Calculated properties

We ran DFT (PBEsol) on the (321) facet of A15 Nb3Si and found that its surface energy per unit area is 2.4 J/m2.
We ran r2SCAN meta-GGA on the (111) facet of Mn2CoAl (F-43m) and found that its surface energy per unit area is 2.4 J/m2.
When the (010) facet of Ag2CdSiTe3Se (Cm) is calculated with r2SCAN meta-GGA (remark: perhaps lowered by a distortion), the surface energy per unit area is 0.4 J/m2.
When the (31-1) facet of Zn16GeSi16Sb31 (C2) is calculated with r2SCAN meta-GGA, the surface energy per unit area is 0.7 J/m2.
We ran r2SCAN meta-GGA on the (010) surface of CdAlBiTe (Pmn21) and found that its surface energy per unit area is 0.2 J/m2.
When the (10-13) surface of MgPdAl (P63/mmc) is calculated with r2SCAN meta-GGA, the surface energy per unit area is 1.1 J/m2.
When the (10-2) facet of Mn6AlSi (C2/m) is calculated with r2SCAN meta-GGA, the surface energy per unit area is 1.8 J/m2.
When the (021) facet of TiTe5 (Cmcm) is calculated with r2SCAN+rVV10, the surface energy per unit area is 0.2 J/m2.
When the (001) facet of BaAg4 (C2/m) is calculated with r2SCAN meta-GGA, the surface energy per unit area is 0.7 J/m2.
When the (01-15) surface of NbV2C2 (R-3m) is calculated with r2SCAN meta-GGA, the surface energy per unit area is 2.0 J/m2.
We ran r2SCAN meta-GGA on the (101) facet of YIrGe2 (Immm) and found that its surface energy per unit area is 1.5 J/m2.
We ran r2SCAN meta-GGA on the (11-20) facet of Pr2Co15Al2 (R-3m) and found that its surface energy per unit area is 1.9 J/m2.
We ran r2SCAN meta-GGA on the (111) facet of Ni6GaSi (P4/mmm) and found that its surface energy per unit area is 2.2 J/m2.
When the (11-20) facet of CdInPSe (R3m) is calculated with r2SCAN meta-GGA, the surface energy per unit area is 0.5 J/m2.
When the (001) facet of Ca4In2N (I41/amd) is calculated with r2SCAN meta-GGA, the surface energy per unit area is 0.8 J/m2.
We ran r2SCAN meta-GGA on the (010) facet of GdMoO5 (P21/c) and found that its surface energy per unit area is 0.4 J/m2.